Relaxed structures from a DFT study of Ga on Hf's site near the interface of amorphous HfO2 on amorphous InGaZn4O7

They can include metastable forms and reference structures, such as a clean host or a free molecule. Learned potentials proposed many of the starting structures, and made any amorphous part.

A periodic cell (Ga12Hf39In11O157Zn44, charge -1), relaxed in HSE06:
263
Lattice="11 0 0 0 11 0 0 0 26.5684" pbc="T T T"
O 4.383 8.545 0.118
In 1.436 2.608 0.561
O 2.874 6.429 0.619
O 10.896 7.078 0.596
O 9.701 9.506 0.922
O 6.724 8.945 0.97
Zn 0.134 10.832 0.958
Zn 7.302 7.089 1.148
O 6.126 5.53 1.331
Zn 5.931 1.747 1.406
O 1.211 4.472 1.389
Zn 2.808 8.363 1.381
O 1.815 9.969 1.415
O 5.149 10.948 1.539
In 7.952 10.477 1.599
O 10.837 1.617 1.883
Zn 4.373 6.04 1.944
Zn 3.276 0.108 2.039
Zn 10.145 7.932 2.21
O 7.812 1.407 2.293
O 2.579 1.926 2.267
Zn 5.465 9.153 2.539
O 5.419 3.171 2.597
Ga 9.3 2.36 2.696
O 8.866 4.118 2.668
Zn 6.89 4.357 2.706
O 8.406 7.239 2.808
O 4.151 7.802 2.858
Zn 1.448 5.152 3.127
Zn 0.98 1.844 3.551
In 3.699 3.177 3.639
O 3.423 5.395 3.568
O 7.002 9.946 3.602
O 0.103 6.48 3.672
O 10.236 9.152 3.944
O 3.92 10.619 3.957
In 9.023 5.689 4.115
Zn 5.719 0.228 4.39
O 9.966 1.879 4.431
O 1.704 3.495 4.36
Zn 8.18 8.672 4.444
O 7.072 4.876 4.624
Ga 3.564 7.015 4.595
O 2.156 8.354 4.588
Zn 10.131 10.951 4.697
Ga 0.383 7.928 4.783
O 1.256 0.325 5.036
O 4.962 2.085 5.028
Ga 2.706 10.04 5.135
Zn 6.319 3.366 5.48
O 8.255 7.186 5.681
O 5.011 7.388 5.678
Zn 1.035 4.665 5.834
O 10.024 4.947 5.844
Zn 9.551 3.041 6.041
Zn 6.493 6.156 6.064
O 8.878 10.438 6.091
O 2.366 6.076 6.192
O 5.964 10.847 6.388
Ga 1.182 1.353 6.595
O 0.071 7.929 6.59
O 7.75 2.418 6.706
Zn 4.652 1.329 6.768
Zn 5.28 8.956 6.813
Ga 7.644 0.51 6.923
O 0.461 2.996 6.886
O 5.35 4.527 6.895
O 3.249 9.516 6.867
In 9.446 6.556 7.313
Zn 10.153 9.581 7.334
O 2.834 1.136 7.382
Zn 3.692 5.335 7.453
Zn 1.992 7.692 7.534
O 0.112 0.303 7.679
O 7.627 5.536 8.005
In 6.566 3.69 8.432
O 6.247 8.342 8.413
O 5.222 2.052 8.507
Ga 2.662 10.481 8.475
O 7.668 0.27 8.735
Zn 0.629 3.9 8.678
O 10.678 5.591 8.716
O 9.342 8.418 8.721
O 3.469 6.899 8.755
O 2.589 4.175 8.911
O 1.454 9.118 8.856
Zn 3.309 2.388 9.215
Ga 0.254 0.946 9.41
Zn 5.741 0.542 9.592
In 6.746 6.508 9.611
O 4.182 10.268 9.621
Zn 4.552 8.324 9.674
O 2.052 0.82 9.811
O 10.681 2.611 9.79
In 7.67 9.371 9.823
O 5.353 4.957 10.057
In 10.87 8.959 10.228
Zn 8.265 1.379 10.43
O 7.362 3.152 10.405
In 3.297 5.574 10.419
O 10.111 10.918 10.359
Ga 10.295 5.944 10.452
O 8.456 6.128 10.867
O 6.23 8.058 10.92
O 0.511 7.18 11.036
O 6.911 0.04 11.09
O 4.058 2.163 11.057
Zn 5.565 3.409 11.386
O 8.976 8.904 11.48
In 3.353 0.054 11.554
Zn 8.459 4.286 11.621
O 3.745 7.358 11.56
O 10.487 4.583 11.695
Zn 10.777 2.641 11.754
O 1.605 9.944 11.976
Zn 2.027 8.073 12.094
O 2.448 4.761 12.167
Zn 9.485 10.65 12.242
O 9.096 1.624 12.297
Zn 2.758 2.75 12.423
Zn 8.307 7.414 12.521
Ga 5.182 8.028 12.585
O 4.766 9.829 12.609
O 1.045 1.919 12.968
Zn 6.426 10.84 12.955
Zn 0.604 5.485 13.068
O 5.173 4.038 13.223
O 6.548 7.039 13.402
O 3.757 0.994 13.477
O 8.216 4.122 13.54
O 1.469 7.168 13.703
Zn 1.076 10.909 13.719
O 6.57 1.648 13.827
Zn 3.508 5.013 13.849
Ga 8.297 2.3 13.879
O 9.562 6.676 13.876
O 10.227 9.989 13.887
Zn 6.539 5.113 13.984
Zn 10.768 8.129 14.3
O 7.21 9.61 14.283
O 2.958 3.189 14.431
O 10.953 4.308 14.616
O 4.526 8.152 14.616
Zn 4.101 10.298 14.595
Hf 4.831 2.247 14.73
O 2.237 9.758 14.921
Hf 1.125 2.716 15.027
O 9.323 1.54 15.194
Hf 9.297 5.265 15.353
Hf 2.587 7.733 15.399
Hf 8.779 10.35 15.397
Hf 6.546 7.868 15.508
O 0.981 0.86 15.57
O 3.066 5.777 15.567
O 7.302 5.928 15.614
O 4.799 0.693 16.041
O 5.076 3.78 16.102
O 0.647 7.925 16.1
O 8.493 8.373 16.127
O 8.164 3.765 16.204
O 7.57 0.453 16.591
O 10.29 10.01 16.641
O 1.83 3.341 16.806
Hf 1.349 10.286 16.879
O 5.418 6.574 17.01
O 5.879 9.117 16.965
O 9.848 6.038 17.126
O 2.941 8.728 17.173
Hf 8.743 2.099 17.253
Hf 3.404 4.641 17.272
Hf 6.625 4.723 17.418
Hf 10.124 8.05 17.459
Hf 5.875 0.086 17.7
O 10.244 3.495 17.91
O 1.932 0.74 18.05
Hf 4.526 7.918 18.175
O 10.142 1.035 18.338
O 7.281 2.893 18.373
Hf 0.898 2.339 18.545
O 3.054 6.255 18.507
O 4.955 4.296 18.576
O 0.463 9.278 18.592
O 7.736 5.836 18.765
O 8.809 8.651 18.959
O 4.772 9.859 18.964
O 7.51 0.33 19.075
O 2.463 3.763 19.112
O 5.077 1.458 19.199
Hf 9.66 5.089 19.174
O 0.291 6.749 19.408
Hf 9.343 10.635 19.631
O 5.634 7.421 19.862
Hf 4.208 3.161 20.136
Hf 1.847 5.528 20.212
O 0.192 4.305 20.344
Hf 7.688 7.616 20.291
Hf 7.282 2.018 20.427
O 8.783 3.6 20.375
Hf 1.062 8.668 20.387
O 0.713 1.797 20.488
O 2.436 10.188 20.597
Hf 4.372 10.944 20.565
O 9.064 1.145 20.945
O 9.02 6.331 20.962
O 2.645 7.415 20.973
O 10.879 10.221 21.016
O 5.931 3.462 21.091
O 3.337 1.608 21.181
O 8.348 9.492 21.308
O 6.178 0.492 21.423
O 3.304 4.593 21.422
Hf 10.229 2.784 21.534
Hf 4.7 7.385 21.727
Hf 1.605 0.588 21.889
O 4.768 9.423 21.882
O 10.98 7.899 22.079
O 6.753 7.923 22.187
O 1.218 5.685 22.411
O 5.657 5.862 22.628
O 7.621 2.432 22.695
Hf 6.643 9.991 22.675
Hf 9.936 6.133 22.762
Hf 9.972 9.809 22.873
O 10.84 0.79 23.035
O 1.193 2.799 22.951
Hf 6.4 4.038 23.034
O 10.038 4.144 22.987
O 1.512 9.585 23.016
Hf 2.537 4.199 23.335
Hf 1.639 7.523 23.384
O 3.677 7.473 23.461
O 4.508 3.372 23.575
O 8.083 5.457 23.568
O 8.299 10.743 23.629
O 2.683 0.701 23.654
O 8.966 7.995 23.718
O 5.741 0.52 24.236
Hf 7.03 7.069 24.167
Ga 0.227 2.089 24.475
O 6.117 8.901 24.516
Hf 7.665 1.426 24.604
O 10.99 6.7 24.598
O 2.416 5.691 24.744
Hf 4.093 1.767 24.841
Zn 9.161 4.005 24.814
O 10.73 9.675 24.841
Hf 1.862 10.336 24.935
O 9.478 2.038 25.041
O 7.147 3.49 24.998
O 2.525 3.007 25.295
O 5.574 6.043 25.273
O 2.096 8.334 25.268
Hf 3.882 7.095 25.473
O 0.058 3.991 25.62
Hf 9.856 8.091 25.706
O 3.65 10.966 25.843
O 0.883 0.927 25.907
O 8.134 7.099 25.954
Hf 5.55 10.132 26.091
O 7.256 0.348 26.335
Zn 5.898 4.327 26.297
Hf 1.022 5.643 26.311
O 5.1 2.536 26.395

A periodic cell (Ga12Hf39In11O157Zn44, charge +3), relaxed in HSE06:
263
Lattice="11 0 0 0 11 0 0 0 26.5684" pbc="T T T"
O 4.394 8.618 0.109
O 4.397 3.59 0.54
O 10.966 7.105 0.589
In 1.346 2.592 0.738
O 2.867 6.61 0.691
O 6.754 8.993 0.894
O 9.709 9.482 0.936
Zn 0.105 10.833 0.931
Zn 7.369 7.165 1.094
O 1.861 10.067 1.11
O 6.121 5.6 1.34
Zn 6.197 1.543 1.352
Zn 2.819 8.465 1.44
O 1.39 4.505 1.48
O 5.104 10.951 1.498
O 5.037 3.075 1.735
In 8.017 10.403 1.69
O 10.781 1.568 1.889
Zn 3.257 0.16 2.031
Zn 4.344 6.12 1.953
Zn 10.143 7.883 2.224
O 2.486 1.896 2.437
O 7.797 1.35 2.459
Zn 5.477 9.13 2.484
Zn 7.042 4.614 2.634
O 8.911 4.107 2.659
O 8.414 7.146 2.74
Ga 9.293 2.346 2.761
O 4.135 7.844 2.881
Zn 1.448 5.199 3.227
In 3.624 3.215 3.631
O 3.516 5.359 3.564
O 6.997 9.882 3.573
Zn 0.928 1.86 3.682
O 0.101 6.517 3.674
O 10.211 9.16 3.936
O 3.885 10.665 3.934
In 9.049 5.73 4.164
Zn 5.712 0.18 4.335
O 1.665 3.559 4.408
O 9.989 1.881 4.465
O 7.024 4.887 4.525
O 2.15 8.384 4.543
Ga 3.555 7.021 4.648
Zn 8.198 8.8 4.651
Zn 10.162 10.943 4.748
O 5.044 2.19 4.775
Ga 0.383 7.966 4.791
O 1.226 0.313 5.064
Ga 2.702 10.058 5.137
Zn 6.398 3.391 5.511
O 8.248 7.177 5.674
O 5.029 7.421 5.669
Zn 1.026 4.709 5.902
O 10.015 4.968 5.868
Zn 9.575 3.058 6.104
O 2.396 6.118 6.137
Zn 6.479 6.172 6.069
O 8.824 10.373 6.054
O 5.938 10.923 6.308
Ga 1.172 1.379 6.613
Zn 4.654 1.433 6.633
O 7.767 2.418 6.646
O 0.068 7.942 6.588
O 5.338 4.525 6.845
Zn 5.258 8.989 6.816
Ga 7.633 0.524 6.887
O 0.466 3.029 6.91
O 3.249 9.519 6.851
O 2.861 1.153 7.288
In 9.429 6.587 7.347
Zn 3.692 5.362 7.45
Zn 10.177 9.6 7.36
Zn 1.978 7.73 7.547
O 0.018 0.375 7.64
O 7.581 5.567 7.976
O 5.202 2.079 8.421
O 6.237 8.385 8.395
Ga 2.669 10.513 8.443
In 6.504 3.744 8.462
O 7.647 0.294 8.692
Zn 0.623 3.926 8.716
O 10.668 5.613 8.726
O 3.443 6.926 8.733
O 9.324 8.43 8.708
O 1.4 9.192 8.801
O 2.588 4.21 8.883
Zn 3.304 2.416 9.175
Ga 0.223 0.974 9.387
Zn 5.722 0.573 9.527
In 6.738 6.544 9.606
O 4.168 10.292 9.596
O 2.035 0.86 9.73
Zn 4.537 8.347 9.65
O 10.668 2.637 9.804
In 7.656 9.408 9.804
O 5.335 4.983 10.032
In 10.855 8.983 10.222
O 10.085 10.937 10.327
Zn 8.243 1.407 10.402
O 7.334 3.176 10.402
In 3.274 5.597 10.409
Ga 10.287 5.97 10.463
O 8.44 6.147 10.857
O 6.211 8.09 10.904
O 6.877 0.073 11.047
O 4.034 2.179 11.021
O 0.509 7.211 11.022
Zn 5.54 3.416 11.376
In 3.341 0.081 11.514
O 3.717 7.38 11.533
O 8.954 8.933 11.465
Zn 8.45 4.306 11.609
O 10.476 4.61 11.709
Zn 10.772 2.664 11.759
O 1.591 9.985 11.96
Zn 2.011 8.11 12.08
O 2.442 4.77 12.172
Zn 9.475 10.68 12.21
O 9.083 1.649 12.267
Zn 2.756 2.761 12.427
Zn 8.27 7.443 12.493
Ga 5.154 8.049 12.546
O 4.722 9.847 12.608
Zn 6.396 10.851 12.905
O 1.026 1.946 13.006
Zn 0.626 5.487 13.057
O 5.15 4.032 13.216
O 3.731 1.039 13.447
O 6.504 7.048 13.377
O 8.21 4.143 13.544
O 1.442 7.195 13.693
Zn 1.056 10.946 13.706
O 6.556 1.645 13.808
Ga 8.274 2.313 13.83
Zn 3.502 5.029 13.85
Zn 6.519 5.127 13.934
O 9.516 6.722 13.867
O 10.204 10.032 13.871
Zn 10.744 8.165 14.236
O 7.14 9.608 14.258
O 2.952 3.216 14.47
O 10.958 4.345 14.649
O 4.475 8.151 14.612
Zn 4.064 10.322 14.561
Hf 4.821 2.249 14.71
O 2.203 9.802 14.933
Hf 1.122 2.744 15.031
O 9.284 1.56 15.166
Hf 9.277 5.302 15.314
Hf 8.715 10.369 15.337
Hf 2.551 7.756 15.376
Hf 6.488 7.865 15.456
O 0.931 0.909 15.644
O 3.026 5.794 15.579
O 7.25 5.925 15.597
O 4.769 0.688 16.02
O 5.074 3.795 16.095
O 0.595 8.008 16.078
O 8.423 8.386 16.086
O 8.199 3.806 16.246
O 7.534 0.473 16.569
O 10.188 10.053 16.626
O 1.834 3.325 16.872
O 5.813 9.083 16.947
Hf 1.262 10.271 16.85
O 5.362 6.514 17.033
O 9.802 6.045 17.124
Hf 8.756 2.086 17.183
O 2.874 8.688 17.197
Hf 3.379 4.657 17.25
Hf 6.584 4.709 17.352
Hf 10.021 8.059 17.368
Hf 5.837 0.031 17.652
O 1.9 0.645 18.124
O 10.256 3.506 18.065
Hf 4.473 7.892 18.166
O 7.243 2.803 18.303
O 10.109 1.038 18.351
Hf 0.903 2.272 18.527
O 3.031 6.221 18.546
O 4.913 4.222 18.566
O 0.293 9.304 18.59
O 7.694 5.805 18.791
O 8.755 8.574 18.944
O 7.456 0.171 19.031
O 4.758 9.814 18.991
O 5.107 1.416 19.242
Hf 9.584 5.064 19.203
O 2.337 3.747 19.259
O 0.346 6.727 19.412
Hf 9.324 10.546 19.559
O 5.585 7.334 19.867
Hf 4.202 3.154 20.122
Hf 7.194 1.91 20.23
Hf 1.853 5.549 20.229
Hf 7.658 7.522 20.246
Hf 0.994 8.615 20.312
O 8.636 3.549 20.391
O 0.617 1.961 20.556
O 2.407 10.115 20.579
Hf 4.354 10.874 20.588
O 10.927 4.588 20.78
O 8.934 1.039 20.886
O 8.95 6.271 21.006
O 2.596 7.446 21.017
O 10.856 10.232 21.007
O 3.272 1.581 21.131
O 5.921 3.269 21.188
O 3.574 4.81 21.316
O 8.388 9.451 21.332
O 6.152 0.452 21.452
Hf 9.977 2.646 21.594
Hf 1.532 0.542 21.74
Hf 4.752 7.285 21.719
O 4.752 9.323 21.929
O 10.958 7.77 21.994
O 6.766 7.895 22.146
O 1.399 5.633 22.485
Hf 10.229 5.786 22.515
Hf 6.723 9.944 22.62
O 5.891 5.806 22.68
O 7.986 2.509 22.837
Hf 9.977 9.763 22.886
O 10.943 1.1 23
Hf 6.585 3.971 23.002
O 1.243 9.616 23.01
O 10.441 3.813 23.233
Hf 3.024 4.577 23.319
Hf 1.632 7.592 23.264
O 2.74 0.447 23.448
O 3.608 6.946 23.399
O 8.371 5.356 23.613
O 8.334 10.784 23.637
O 4.726 3.442 23.734
O 8.987 8.153 23.773
O 2.146 2.907 23.852
Hf 7.194 7.064 24.087
O 5.747 0.71 24.277
Hf 3.937 1.646 24.476
Ga 0.31 2.384 24.46
O 0.124 6.702 24.518
O 6.199 8.935 24.472
Hf 7.807 1.437 24.658
Zn 9.219 4.032 24.908
Hf 1.816 10.361 24.95
O 10.745 9.771 24.961
O 7.063 3.44 25.119
O 2.687 5.416 25.116
O 2.263 8.376 25.062
O 9.544 2.1 25.236
O 5.68 6.253 25.269
Hf 3.894 7.126 25.502
O 3.686 0.002 25.692
Hf 9.931 8.062 25.678
O 1.103 1.141 25.808
O 0.263 3.917 25.794
O 8.237 7.008 25.93
Hf 5.548 10.156 26.042
Zn 6.14 4.649 26.212
Hf 1.13 5.644 26.416
O 7.184 0.525 26.462
O 3.641 2.595 26.492

A periodic cell (Ga12Hf39In11O157Zn44, net moment 1 μB), relaxed in HSE06:
263
Lattice="11 0 0 0 11 0 0 0 26.5684" pbc="T T T"
O 4.42 8.639 0.061
O 2.942 6.528 0.611
O 10.956 7.137 0.592
In 1.435 2.652 0.722
O 6.771 8.997 0.905
O 9.714 9.544 0.936
Zn 0.097 10.924 0.863
Zn 7.319 7.129 1.111
O 1.854 10.082 1.137
O 6.129 5.576 1.29
Zn 2.832 8.458 1.286
Zn 5.889 1.814 1.435
O 5.157 0.009 1.492
O 1.286 4.572 1.496
In 7.971 10.53 1.591
O 10.812 1.648 1.895
Zn 4.367 6.034 1.928
Zn 3.276 0.159 2.011
Zn 10.157 7.959 2.217
O 7.768 1.461 2.29
O 2.538 1.914 2.424
O 5.314 3.278 2.53
Zn 5.507 9.216 2.455
Ga 9.27 2.397 2.698
O 8.832 4.152 2.662
Zn 6.851 4.394 2.69
O 8.403 7.27 2.79
O 4.182 7.884 2.757
Zn 1.449 5.229 3.249
Zn 0.936 1.891 3.642
O 3.434 5.501 3.624
O 7.015 9.977 3.572
In 3.669 3.228 3.698
O 0.07 6.527 3.697
O 10.25 9.18 3.949
O 3.914 10.609 3.911
In 8.99 5.716 4.119
Zn 5.709 0.244 4.366
O 9.947 1.902 4.428
O 1.689 3.561 4.431
Zn 8.173 8.678 4.417
Ga 3.671 7.19 4.454
O 7.024 4.899 4.605
O 2.172 8.371 4.616
Zn 10.12 10.968 4.705
Ga 0.382 7.956 4.815
O 4.953 2.106 5.015
O 1.248 0.347 5.072
Ga 2.712 10.086 5.139
Zn 6.297 3.395 5.497
O 5.023 7.46 5.643
O 8.215 7.204 5.674
Zn 0.957 4.657 5.933
O 9.96 4.953 5.851
Zn 9.509 3.051 6.057
Zn 6.459 6.176 6.061
O 8.886 10.478 6.111
O 5.984 10.891 6.349
O 2.202 6.017 6.458
Ga 1.158 1.359 6.641
O 0.003 7.938 6.597
O 7.721 2.445 6.717
Zn 4.623 1.321 6.756
Zn 5.321 9.028 6.762
O 3.339 9.66 6.843
Ga 7.643 0.54 6.933
O 0.375 2.97 6.929
O 5.331 4.564 6.904
In 9.408 6.562 7.32
O 2.813 1.212 7.428
Zn 10.122 9.582 7.358
Zn 3.648 5.278 7.509
O 0.155 0.25 7.724
Zn 1.823 7.507 7.692
O 7.616 5.527 8.018
In 6.555 3.677 8.43
O 6.306 8.354 8.352
O 5.229 2.038 8.487
Ga 2.642 10.46 8.452
O 7.674 0.27 8.74
Zn 0.622 3.898 8.718
O 10.674 5.602 8.728
O 9.356 8.405 8.754
O 3.482 6.876 8.9
O 1.48 9.049 8.851
O 2.581 4.136 8.954
Zn 3.3 2.346 9.216
Ga 0.248 0.92 9.445
Zn 4.604 8.354 9.471
Zn 5.723 0.547 9.602
In 6.722 6.467 9.625
O 4.18 10.254 9.591
O 2.039 0.745 9.841
O 10.69 2.587 9.817
In 7.673 9.352 9.803
O 5.354 4.894 10.055
In 10.914 8.944 10.276
Zn 8.247 1.352 10.432
O 7.36 3.121 10.404
O 10.111 10.875 10.383
In 3.311 5.494 10.486
Ga 10.264 5.929 10.466
O 8.42 6.121 10.887
O 6.056 8.001 10.859
O 4.069 2.082 11.043
O 0.496 7.142 11.073
O 6.886 10.992 11.085
Zn 5.567 3.338 11.375
O 8.916 8.878 11.488
In 3.331 10.975 11.532
Zn 8.422 4.264 11.628
O 10.424 4.557 11.706
Zn 10.767 2.624 11.776
O 1.597 9.813 11.948
O 2.306 4.602 12.115
O 3.704 6.928 12.067
Zn 2.043 7.959 12.163
Zn 9.429 10.619 12.245
O 9.078 1.596 12.293
Zn 2.749 2.662 12.414
Zn 8.304 7.393 12.547
Ga 5.162 7.951 12.574
O 4.713 9.739 12.595
Zn 6.373 10.787 12.942
O 1.018 1.833 12.983
Zn 0.562 5.441 13.075
O 5.142 4.009 13.183
O 6.542 7.033 13.419
O 3.73 0.942 13.459
O 8.184 4.098 13.555
Zn 3.473 5.083 13.675
Zn 1.054 10.86 13.701
O 6.544 1.617 13.793
O 1.396 7.117 13.78
Ga 8.271 2.271 13.863
O 9.552 6.66 13.881
O 10.206 9.971 13.885
Zn 6.495 5.089 13.965
Zn 10.75 8.118 14.33
O 7.168 9.596 14.29
O 2.951 3.187 14.417
O 10.932 4.263 14.638
Zn 4.08 10.264 14.611
Hf 4.808 2.231 14.693
O 4.52 8.196 14.731
O 2.196 9.729 14.908
Hf 1.13 2.682 15
O 9.311 1.526 15.182
Hf 9.282 5.256 15.343
Hf 2.583 7.714 15.421
Hf 8.745 10.325 15.381
O 3.086 5.753 15.486
Hf 6.513 7.843 15.524
O 0.975 0.847 15.614
O 7.27 5.889 15.605
O 4.779 0.683 16.027
O 5.088 3.763 16.056
O 8.479 8.344 16.108
O 8.204 3.76 16.236
O 0.649 7.964 16.157
O 7.549 0.461 16.561
O 10.243 10.005 16.644
O 1.831 3.285 16.818
Hf 1.307 10.261 16.874
O 5.405 6.564 17.018
O 5.884 9.097 17.014
O 9.833 6.024 17.121
Hf 8.753 2.065 17.221
Hf 3.378 4.615 17.164
O 2.909 8.739 17.201
Hf 6.602 4.703 17.37
Hf 10.096 8.031 17.458
Hf 5.857 0.062 17.678
O 10.269 3.501 18.047
O 1.932 0.671 18.109
Hf 4.5 7.918 18.184
O 10.152 1.032 18.333
O 7.251 2.831 18.317
O 3.016 6.216 18.384
Hf 0.911 2.283 18.541
O 4.9 4.252 18.51
O 7.699 5.783 18.733
O 0.334 9.361 18.651
O 8.761 8.634 18.925
O 7.498 0.249 19.023
O 4.733 9.868 18.983
O 5.108 1.458 19.217
O 2.339 3.787 19.177
Hf 9.576 5.082 19.176
O 0.324 6.816 19.34
Hf 9.362 10.573 19.589
O 5.645 7.415 19.848
Hf 4.197 3.199 20.09
Hf 1.864 5.625 20.118
Hf 7.219 1.962 20.296
Hf 7.679 7.66 20.302
O 8.676 3.596 20.358
Hf 1.055 8.706 20.38
O 0.652 2.004 20.571
O 2.42 10.22 20.643
Hf 4.366 10.954 20.579
O 10.959 4.648 20.728
O 2.725 7.493 20.745
O 8.984 1.087 20.864
O 8.981 6.349 20.922
O 3.299 1.653 21.134
O 5.923 3.39 21.09
O 10.883 10.298 21.058
O 3.492 4.813 21.263
O 8.378 9.497 21.293
O 6.17 0.518 21.436
Hf 9.995 2.696 21.588
Hf 4.731 7.398 21.697
Hf 1.587 0.642 21.857
O 4.783 9.428 21.893
O 10.982 7.857 22.034
O 6.768 7.97 22.172
O 1.412 5.788 22.394
Hf 10.23 5.855 22.448
O 5.79 5.888 22.612
O 7.902 2.546 22.665
Hf 6.69 10.028 22.682
Hf 6.564 4.076 22.937
Hf 9.994 9.863 22.933
O 10.898 1.119 23.007
O 1.337 9.656 23.06
O 10.363 3.912 23.188
Hf 2.904 4.537 23.235
O 3.606 7.325 23.375
Hf 1.567 7.624 23.445
O 8.343 5.501 23.458
O 2.757 0.581 23.567
O 1.914 2.949 23.595
O 4.681 3.486 23.592
O 8.346 10.905 23.559
O 8.923 8.284 23.815
Hf 7.172 7.1 24.114
O 5.78 0.614 24.217
Ga 0.254 2.393 24.494
O 0.007 6.722 24.536
O 6.148 8.923 24.481
Hf 7.737 1.508 24.64
Hf 4.029 1.808 24.667
O 7.19 3.598 24.93
Zn 9.181 4.124 24.851
O 2.514 5.671 24.857
O 10.744 9.794 24.931
Hf 1.877 10.429 25.012
O 9.499 2.159 25.173
O 5.645 6.145 25.226
O 2.16 8.405 25.242
Hf 3.948 7.166 25.437
Hf 9.883 8.132 25.702
O 3.711 0.055 25.778
O 0.248 3.968 25.751
O 0.968 1.103 25.858
O 8.214 7.036 25.934
O 3.112 2.991 26.037
Hf 5.588 10.219 26.032
Zn 5.919 4.423 26.222
O 7.314 0.397 26.308
O 5.24 2.559 26.279
Hf 1.117 5.683 26.397
